Task: estimate the PBEsol result for Zn3Hg5Se4Te4 [Cm].
Answer: reflectance at 589 nm 34.72 %, refractive index at 589 nm 3.634, extinction coefficient at 589 nm 0.890, refractive index at 193 nm 1.562 and extinction coefficient at 193 nm 2.075